| Formula | Method | Remark | Minimum energy thermochemically required for the reaction at 0 K [eV] |
|---|---|---|---|
| gas-phase ion-pair formation e⁻ + SeH(OSiMe3) → SeH⁻ + OSiMe3⁺ (rearranged) + e⁻ | r2SCAN-D4//ωB97X-D3(BJ) | not checked against measurements | 6.53 |
| the gas-phase ion-pair formation e⁻ + InCp3 → InCp2⁺ (rearranged) + Cp⁻ + e⁻ | r2SCAN-D4//ωB97X-D3(BJ) | not checked against measurements | 6.59 |
| gas-phase dissociative electron attachment e⁻ + CrO2(NMe2)2 → CrO2(NMe2) + NMe2⁻ | ωB97M-V//ωB97X-D3(BJ) | not checked against measurements; the double hybrid and the other functionals disagree | 1.64 |
| gas-phase ion-pair formation e⁻ + La(SiMe3)Cl2 → La(SiMe3)Cl⁺ (rearranged) + Cl⁻ + e⁻ | PBE0-D3(BJ)//ωB97X-D3(BJ) | not checked against measurements | 7.01 |